Computed values

Cu3Sn(PO4)4 (Pm) | r2SCAN | elastic constant C11 57.5 GPa | elastic constant C12 -2.2 GPa | elastic constant C13 21.5 GPa | elastic constant C22 272 GPa | elastic constant C23 6.7 GPa | elastic constant C33 99.6 GPa